Simulation summary

PdTa2Se2S4 in C2/m, no. 12 by HSE06+SOC -> undoped Seebeck coefficient along the best-conducting direction at 900 K -3 μV K⁻¹